Calculated properties

Q: What does PBE give for Ge<sub>2</sub>Sn<sub>5</sub>C (space group Pm, No. 6)?
A: The mean first-shell distance ⟨R⟩ for the Sn site is 2.708 Å.

Experiment gives MgTe (wurtzite, P63mc) a density of 3.85 g/cm³.
Q: What does PBEsol give for rock salt MgTe?
A: The ρ<sub>calc</sub> is 4.895 g/cc, the mean distance to the closest neighbouring atom is 2.954 Å, the a-axis lattice constant is 5.907 Å and the mean bond length between the Mg site and its 6 nearest neighbours is 2.954 Å.

Experiment gives GaSb (F-43m) a bulk modulus of 56.5 GPa.
Q: What does PBE+D3(BJ) give for zinc blende GaSb (space group F-43m, No. 216)?
A: The bulk modulus B is 51 GPa.

Q: What does PET-OMAD-S (machine-learned potential) give for SrZrSe3 (space group P63/mmc)?
A: The lowest optical-branch frequency at the BZ center (negative for an imaginary mode) is -67.76 1/cm.

Q: What does PBE+D3(BJ) give for MgInSe<sub>2</sub>I (space group P2/m, No. 10)?
A: The heat of formation is -0.66 eV atom⁻¹.

Task: estimate the MACE-MPA-0 (machine-learned potential) result for MnZnSe2 (space group P-6m2).
Answer: atomic volume 23.7 Å³/atom

Q: What does PBE+U give for europium ruthenium rhodium silicide (Eu<sub>4</sub>RuRh<sub>6</sub>Si<sub>6</sub>) (space group Im-3m, No. 229)?
A: The magnetic moment per atom is 1.61 μB/atom.

Q: What does r2SCAN give for a two-dimensional (2D) nanosheet of titanium telluride (TiTe<sub>2</sub>)?
A: The WF is 4.98 eV.

Task: estimate the PBE result for InAlAsSb (space group R3m, No. 160) (same cell size and shape as GaAlAsSb).
Answer: mean distance to the closest neighbouring atom 2.549 Å and mean bond length between the In site and its 4 nearest neighbours 2.668 Å

Q: What does GFN1-xTB (tight binding) give for SnSi<sub>5</sub>C<sub>6</sub> (space group P3m1, No. 156)?
A: The atomic volume is 11.6 Å³/atom.

Q: What does GFN1-xTB (tight binding) give for 2H-SiGe (uniaxial strain ∥ [11-20]: -4.5%)?
A: The atomic volume is 22.6 Å³/atom.

Q: What does PET-OMat-S (machine-learned potential) give for RuCoNi<sub>2</sub> intermetallic (space group F-43m, No. 216)?
A: The lowest optical-branch frequency at the BZ center (negative for an imaginary mode) is 172.1 1/cm.

Q: What does LDA give for cesium zinc sulfide (Cs<sub>2</sub>ZnS<sub>2</sub>) (space group Ibam, No. 72) (remark: doubtful)?
A: The harmonic mean of the directional hole effective masses is 1.504 m₀.

Task: estimate the MACE-MPA-0 (machine-learned potential) result for NbFeCo3Cu3 (space group P-4m2).
Answer: bulk modulus B 175 GPa

Q: What does PET-OMat-S (machine-learned potential) give for niobium tungsten oxide (NbWO<sub>5</sub>) (space group Pmmm, No. 47) (remark: without LO-TO splitting)?
A: The maximum zone-center phonon frequency (no LO-TO splitting) is 742 1/cm.

Task: estimate the RPBE result for zirconium tantalum molybdenum carbide (Zr<sub>2</sub>TaMoC<sub>4</sub>) (space group C2/m, No. 12) (+3% (100) biaxial strain, out-of-plane dimension fixed).
Answer: density of states within about 0.2 eV of the Fermi energy 0.394 states/eV per atom

Q: What does LDA give for W<sub>2</sub>MoGeSi<sub>5</sub> (space group Fmm2, No. 42)?
A: The maximum distance from Ge to its first-shell neighbors is 2.643 Å.

Task: estimate the PBEsol result for Ga<sub>2</sub>AlBN<sub>4</sub> (space group Pm, No. 6).
Answer: atomic volume 9.6 Å³/atom

Q: What does r2SCAN give for tin oxide (SnO<sub>2</sub>) (space group P4<sub>2</sub>/mnm, No. 136) (same cell size and shape as WO<sub>2</sub>)?
A: The mean distance to the closest neighbouring atom is 1.972 Å and the mean bond length between the Sn site and its 6 nearest neighbours is 2.007 Å.

Q: What does optB88-vdW give for tantalum molybdenum sulfide (TaMoS<sub>4</sub>) (space group P-6m2, No. 187) (-3.6% (0001) biaxial strain, out-of-plane dimension fixed)?
A: The density of states within about 0.2 eV of the Fermi energy is 0.391 states/eV per atom.

Task: estimate the r2SCAN result for hafnium niobium titanium oxide (HfNbTi<sub>2</sub>O<sub>8</sub>) (space group Cmm2, No. 35) (at a pressure of 10 GPa) (remark: doubtful).
Answer: density of states within about 0.4 eV of the Fermi energy 0.288 states/eV per atom and spin polarization P close to the Fermi level 68.20 %

Q: What does GFN1-xTB (tight binding) give for indium aluminum phosphide (InAl<sub>2</sub>P<sub>3</sub>) (space group Pmm2, No. 25) (uniaxial strain ∥ [010]: +1%)?
A: The atomic volume is 23.1 Å³/atom.

Q: What does SevenNet-0 (machine-learned potential) give for wurtzite MgSe?
A: The atomic volume is 27.0 Å³/atom.

Task: estimate the HSE06@PBE result for Sr2AlTaO6 (space group P4/mmm).
Answer: calculated minimum direct band gap 3.564 eV